Formula, Symmetry, Case, Theory, Remark, Result, experiment
ordered ZrS1.5Se0.5, "P3m1, No. 156", -, vdW-DF-cx, -, mean atomic volume 23 Å3/atom, -
WGe2, "I4/mmm, No. 139", "uniaxial strain ∥ [001]: +1.5%, transverse dimensions constant", r2SCAN, -, "near-Fermi-level density of states (DOS, window half-width ≈ 0.2 eV) 0.252 states/eV per atom; Fermi velocity averaged over the Fermi surface 4.768 10⁵ m/s", -
MnP-type CoP, -, -, LDA, -, formation energy per atom -0.8 eV/atom, "formation enthalpy = -125.6 kJ/mol (298 K, relative to white phosphorus)"
NbTaC, "P-3m1, No. 164", -, r2SCAN, doubtful, C44 113.0 GPa; Poisson's ratio νH in the Hill approximation 0.284; longitudinal acoustic velocity (polycrystalline average) 6.112 km s⁻¹; S-wave velocity of the polycrystalline material 3.357 km s⁻¹; Debye temperature from elastic constants 462.6 K, -
CdLi3, "Fm-3m, No. 225", at the lattice parameters of Li3Pt, PBEsol, -, theoretical energy band gap 0.0 eV, -
quartz-type GeO2, -, -, PET-OMat-S (machine-learned potential), -, lowest q = 0 optical phonon frequency ν_opt (minus sign if imaginary) 115.4 cm^-1, -
Sc3AlN4, C2/m, -, MACE-MPA-0 (machine-learned potential), -, formation energy per atom -1.7 eV/atom, -
SnBa, "Cmcm, No. 63", -, PBEsol, -, "near-Fermi-level density of states (DOS, window half-width ≈ 0.2 eV) 0.411 states/eV per atom; Fermi velocity averaged over the Fermi surface 3.343 10⁵ m/s", -
Mg3Pb5S7Se, R3m, +0.8% biaxial strain in the (0001) plane, PET-MAD-S 1.6 (machine-learned potential), -, elastic strain energy 0.863 meV atom⁻¹; average in-plane stress (tensile positive) 0.739 GPa, -
CuGaAsCl, I212121, -1.6% biaxial strain in the (100) plane, HSE06, -, theoretical smallest valence-to-conduction band gap at the same k-point 1.456 eV, -
GaNaS2, "I-42d, No. 122", -, PET-MAD-S 1.6 (machine-learned potential), -, lowest q = 0 optical phonon frequency ν_opt (minus sign if imaginary) 87.98 cm^-1, -
ordered ZrSnS0.5Se3.5, -, two-dimensional structure, PBEsol, -, cell parameter a 7.401 angstrom; cell parameter along the b axis 13.29 angstrom; mean distance to the closest neighbouring atom 2.635 angstrom; vertical height h between the lowest and highest atoms 3.254 angstrom; shortest bond length from S to its first coordination sphere 2.519 angstrom; distance from S to its farthest first-shell neighbor 2.598 angstrom, -
SrFe2ZrO6, R32, -, PBEsol, -, mean atomic volume 11 Å3/atom, -
AlSc2As3, "P-6m2, No. 187", -, PET-OMat-S (machine-learned potential), -, formation energy per atom -0.8 eV/atom, -
NiAs-type CrSe, -, -, PBE, not the ground state, magnetic moment per atom 1.9 μB/atom, -
MoZn3, Pm-3m, on the lattice of TiZn3, PBE, -, bulk modulus K 110 GPa, -